| crystal | symmetry | case | method | remark | result |
|---|---|---|---|---|---|
| MgScNi | - | (001) slab, approximately 8 Å thick, indexed in the ordered unit cell, with Cd on the outermost Mg sites | HSEsol+SOC | - | DOS within ~0.2 eV of EF 0.648 states/eV per atom |
| Hf3Al2 | P42/mnm | (100) surface, 7.5 Å film | PBEsol | - | DOS within ~0.2 eV of EF 1.098 states/eV per atom |
| tetragonal TiNiSi₂ | P4/nmm, No. 129 | (101)-oriented surface, film thickness 9.8 Å | r²SCAN | - | DOS within ~0.2 eV of EF 0.624 states/eV per atom |
| hexagonal PrAgPb | P6₃mc, No. 186 | - | PBEsol | not the ground state | DOS within ~0.2 eV of EF 2.632 states/eV per atom; spin polarization near the Fermi level 92.58 %; largest local spin magnetic moment μ_spin 2.118 μ_B |
| tetragonal HfNbAu | P4/nmm, No. 129 | (100)-oriented surface, film thickness 8.5 Å | LDA | doubtful: the average over energy may be far from the value at the Fermi level itself, and can even change the other way | DOS within ~0.2 eV of EF 0.844 states/eV per atom |
| hexagonal Au₂Sb | P6₃/mmc, No. 194 | (112̄0)-oriented surface, film thickness 10.4 Å | r²SCAN+SOC | doubtful | DOS within ~0.2 eV of EF 0.513 states/eV per atom |
| MgSc5Ir4 | P4/mmm | (110) surface, 4.4 Å film | HISS | doubtful | DOS within ~0.2 eV of EF 0.494 states/eV per atom |
| monoclinic SrCa₃Zn | Cm, No. 8 | - | HSE06 | - | DOS within ~0.2 eV of EF 0.927 states/eV per atom |
| LaYRhCu | - | (110) slab, ca. 10 Å thick, outermost lanthanum exchanged for scandium | PBEsol+U | doubtful | DOS within ~0.2 eV of EF 0.971 states/eV per atom |
| orthorhombic YNiGa | Pnma, No. 62 | (010)-oriented surface, film thickness 6.4 Å | HSE06 | - | DOS within ~0.2 eV of EF 0.684 states/eV per atom |
| tetragonal La₄HfAs₅ | I4, No. 79 | (100)-oriented surface, film thickness 9.4 Å | HISS | doubtful | DOS within ~0.2 eV of EF 0.296 states/eV per atom |
| hexagonal Y₃PdAl₃Si₂ | P6̄2m, No. 189 | (101̄0)-oriented surface, film thickness 11.8 Å | HSE06 | - | DOS within ~0.2 eV of EF 0.190 states/eV per atom |
| Co2Ag2Cu3 | C2/m | - | r²SCAN | - | DOS within ~0.2 eV of EF 0.533 states/eV per atom; spin polarization near the Fermi level -49.51 %; largest local spin magnetic moment μ_spin 1.914 μ_B |
| YZrPSe | R3m | (11-20) surface, 5.7 Å film | LDA | - | DOS within ~0.2 eV of EF 0.566 states/eV per atom |
| tetragonal Hf₄CuZn | P4/mcc, No. 124 | (101)-oriented surface, film thickness 5.9 Å | HSE06 | - | DOS within ~0.2 eV of EF 0.927 states/eV per atom |
| orthorhombic La₃Bi₂Te | Immm, No. 71 | (100)-oriented surface, film thickness 9.2 Å | HSE06 | - | DOS within ~0.2 eV of EF 0.479 states/eV per atom |
| tetragonal Ba₃Mg₄La | P4/mmm, No. 123 | (110)-oriented surface, film thickness 11.7 Å | r²SCAN+D3(BJ)-ATM | - | DOS within ~0.2 eV of EF 1.100 states/eV per atom |
| tetragonal TiAgZnIn | P4mm, No. 99 | (110)-oriented surface, film thickness 4.2 Å | PBEsol | - | DOS within ~0.2 eV of EF 1.033 states/eV per atom |
| Sc2MnGe2 | P4/mbm | - | HISS | not the ground state | DOS within ~0.2 eV of EF 0.346 states/eV per atom; spin polarization near the Fermi level -12.53 %; largest local spin magnetic moment μ_spin 4.375 μ_B |
| tetragonal Zr₄CoPd | P4/mcc, No. 124 | (101)-oriented surface, film thickness 6.2 Å | HSE12 | - | DOS within ~0.2 eV of EF 0.577 states/eV per atom |
| orthorhombic Ag₂PO₄ | Fddd, No. 70 | (001)-oriented surface, film thickness 14.8 Å | HSEsol | - | DOS within ~0.2 eV of EF 0.317 states/eV per atom |
| monoclinic ZrSnS₂Te₂ | Pm, No. 6 | 2D sheet, N = 3 layers | LDA | - | DOS within ~0.2 eV of EF 0.262 states/eV per atom |
| orthorhombic Ta₃WMo₂ | Cmmm, No. 65 | - | HSE06 | - | DOS within ~0.2 eV of EF 0.641 states/eV per atom |
| Pd6BBi2 | Fm-3m | (111) surface, 19.3 Å film | vdW-DF2 | - | DOS within ~0.2 eV of EF 0.517 states/eV per atom |